[HSE06] gadolinium tantalum niobium oxide (Gd2TaNbO8) [P2, monoclinic]: largest spin moment on one atom = 6.843 μB, median energy of the optical transitions = 10.35 eV
[HSE06] KFeO6Cl [P312, trigonal], P = 5 GPa: largest spin moment on one atom = 1.890 μB
[vdW-DF2] PbNiC2O6 [R-3m, rhombohedral]: largest spin moment on one atom = 1.650 μB
[PBEsol] copper nickel oxide (Cu2NiO2) [C2/c, monoclinic], ↑↑↓↓ spin order: largest spin moment on one atom = 1.283 μB, energy relative to the parallel start = 16.82 meV per Ni atom